| compound | space group | functional | remark | net spin moment [μ_B/atom] |
|---|---|---|---|---|
| Ba4Y2Fe2O11 | Pmc21 | r2SCAN | - | 0.0 |
| ThCu5Hg | Pnma | r2SCAN | - | 0.0 |
| Zr2Cu2Be15 | R-3m | r2SCAN | - | 0.0 |
| rocksalt ZrS | Fm-3m | r2SCAN | - | 0.0 |
| Cs2K4Co2O5 | P42/mnm | r2SCAN+rVV10 | - | 0.0 |
| rhombohedral Cr2Se3 | - | r2SCAN | - | 1.2 |
| stannite Cu2HgSiTe4 | - | r2SCAN+rVV10 | - | 0.0 |
| HfTa2N | P4/nmm | r2SCAN | - | 0.0 |
| Ba(O2)2 | C2/c | r2SCAN | the magnetic order is undecided | 0.4 |
| Mn3Pd5Sn2 | R-3m | r2SCAN | - | 0.0 |
| Dy2CuGe4O12 | P-1 | r2SCAN | 4f moments left out; the magnetic order is undecided | 0.1 |
| Co3ZnC | Pm-3m | r2SCAN | - | 0.0 |
| Zr4Co4Si7 | I4/mmm | r2SCAN | - | 0.0 |
| CaB2C6 | Fmm2 | HSE06 | - | 0.0 |
| NaLiZnTe2 | P3m1 | r2SCAN+rVV10 | - | 0.0 |
| KMo3S3 | P63/m | r2SCAN | - | 0.0 |
| LiCu2AsS4 | I-42m | r2SCAN | - | 0.0 |
| Sr2NCl | R-3m | r2SCAN | - | 0.0 |
| Rb6Na2MnW6O24·12H2O | R-3m | r2SCAN+U+rVV10 | the magnetic order is undecided | 0.0 |
| Ca3Hf2O7 | Ccce | r2SCAN | - | 0.0 |
| KSi2N3 | Cmc21 | r2SCAN | - | 0.0 |
| Hf3NbC4 | R-3m | r2SCAN | - | 0.0 |
| CsCl-type CaTe | - | r2SCAN | - | 0.0 |
| ZrCoP | Pnma | r2SCAN | - | 0.0 |